Calculated properties

We ran r2SCAN on a chemically disordered alloy of ZnO0.077S0.923 in F-43m and found that its mixing enthalpy ΔH_mix is 23.1 meV atom⁻¹, its symmetric Margules parameter W is 0.651 eV per shared site, its mass per unit volume is 4.24 g/cm³ and its unit-cell volume increase over the Vegard value is -0.2 %.
We ran r2SCAN on a neutral Ga vacancy in La2GaN3 in C2/c (Ga-rich) and found that its unrelaxed defect formation energy is 6.73 eV and its total magnetic moment change ΔM is 1 Bohr magnetons.
We ran r2SCAN with HSE06 band edges on a vacancy on the oxygen sublattice in Mg2(SeO3)F2 in Pnma (4c position, (x, y, z) = (0.16, 0.25, 0.1), growth chemical potentials minimizing the defect's E_form) (remark: further charges may be stable) and found that its formation energy at the VBM for charge state +2 is -2.26 eV, its formation energy at the VBM for charge state +1 is -0.43 eV and its formation energy at the VBM for charge state 0 is 2.17 eV.
When Mg on Li's site in K2LiAlP2 in Ibam is calculated with r2SCAN with HSE06 band edges (remark: further charges may be stable), the (0/1+) thermodynamic transition level above the valence band edge is 2.56 eV and the (0/1+) thermodynamic transition level below the conduction band edge is 0.08 eV.